reaction GaF(OH)(g) + e⁻ → Ga(OH)⁺(g) + F⁻(g) + e⁻
functional: CCSD(T)//ωB97X-D3(BJ)
remark: not checked against measurements
minimum energy thermochemically required for the reaction at 0 K: 9.51 eV

aqueous oxidation of the Ge-Ge bond of GeH2(GeH3)-GeH3 (a cluster model of germanium) by H2O2 with F⁻, 3 more explicit waters, c(etchant) = 1 mol/L, etchant preassembled, oxidation in one step
functional: PBE0-D3(BJ)/SMD//B3LYP-D4
remark: this method missed its lab check
ΔG_RC relative to isolated reactants (T = 25 °C): 20.3 kJ/mol
Gibbs energy of the transition state relative to the separated reactants (2 Ge-O bonds form, Ge-Ge breaks, O-O breaks and 2 H transfers, 25 °C): 148.9 kJ/mol
ΔG(separated reactants → product complex) at 25 °C: -302.9 kJ/mol

gaseous SiHFClBr, name: bromochlorofluorosilane
functional: ωB97M-V//ωB97X-D3(BJ)
positive-ion energy change on relaxing from the neutral's geometry: -0.50 eV

β-ZrF4(100) with one ZrF4 adunit, reaction Zr(CH3)3* + F* + Al(CH3)3(g) → Zr(CH3)4* + AlF(CH3)2(g) at the added Zr atom (originally bonded to 6 F), lateral cell area of 1.54 nm²
functional: ωB97M-V//r²SCAN+rVV10
remark: not checked against measurements
reaction energy for uptake of the ligand: 0.76 eV